Calculated properties

formula & symmetry & functional & result \\
\hline
PuRh3C & Pm-3m & r2SCAN & Pu 6d PDOS per atom integrated over occupied states 2.3; centre of gravity of the occupied Pu 6d states with respect to the Fermi energy -3.68 eV; Pu 5f PDOS per atom integrated over occupied states 5.3; centre of gravity of the occupied Pu 5f states with respect to the Fermi energy -1.26 eV; Rh 4d PDOS per atom integrated over occupied states 8.1; centre of gravity of the occupied Rh 4d states with respect to the Fermi energy -3.13 eV \\
Na2LuWO4(PO4) & Ibca & r2SCAN & P 3p PDOS per atom integrated over occupied states 1.0; barycentre of the filled part of the P 3p band referenced to the valence band edge Ev -4.75 eV; O 2p PDOS per atom integrated over occupied states 4.9; barycentre of the filled part of the O 2p band referenced to the valence band edge Ev -2.00 eV \\
K2FeNpO6 & Fm-3m & r2SCAN+U & K 3p PDOS per atom integrated over occupied states 6.0; barycentre of the filled part of the K 3p band referenced to the valence band edge Ev -11.48 eV; Fe 3d PDOS per atom integrated over occupied states 5.6; barycentre of the filled part of the Fe 3d band referenced to the valence band edge Ev -5.90 eV; Np 6d PDOS per atom integrated over occupied states 1.8; barycentre of the filled part of the Np 6d band referenced to the valence band edge Ev -3.39 eV \\
Ta2NbW & P4/mmm & r2SCAN & Ta 5d PDOS per atom integrated over occupied states 4.0; centre of gravity of the occupied Ta 5d states with respect to the Fermi energy -1.86 eV; Nb 4d PDOS per atom integrated over occupied states 4.3; centre of gravity of the occupied Nb 4d states with respect to the Fermi energy -1.80 eV; W 5d PDOS per atom integrated over occupied states 5.0; centre of gravity of the occupied W 5d states with respect to the Fermi energy -1.93 eV \\
Mg3Ni2Sn & Fd-3m & r2SCAN & Ni 3d PDOS per atom integrated over occupied states 9.1; centre of gravity of the occupied Ni 3d states with respect to the Fermi energy -1.72 eV; Sn 5s PDOS per atom integrated over occupied states 1.6; centre of gravity of the occupied Sn 5s states with respect to the Fermi energy -8.22 eV; Sn 5p PDOS per atom integrated over occupied states 3.6; centre of gravity of the occupied Sn 5p states with respect to the Fermi energy -3.75 eV \\
K2CrPN4 & I-4 & r2SCAN & N 2p PDOS per atom integrated over occupied states 4.3; centre of gravity of the occupied N 2p states with respect to the Fermi energy -4.14 eV \\
HoBi2O4I & P4/mmm & r2SCAN & Ho 5d PDOS per atom integrated over occupied states 1.1; barycentre of the filled part of the Ho 5d band referenced to the valence band edge Ev -3.41 eV; Bi 6s PDOS per atom integrated over occupied states 1.7; barycentre of the filled part of the Bi 6s band referenced to the valence band edge Ev -8.69 eV; Bi 6p PDOS per atom integrated over occupied states 1.5; barycentre of the filled part of the Bi 6p band referenced to the valence band edge Ev -3.78 eV \\
Ir3S8 & R-3 & r2SCAN & Ir 5d PDOS per atom integrated over occupied states 7.5; centre of gravity of the occupied Ir 5d states with respect to the Fermi energy -4.27 eV; S 3p PDOS per atom integrated over occupied states 4.2; centre of gravity of the occupied S 3p states with respect to the Fermi energy -5.31 eV \\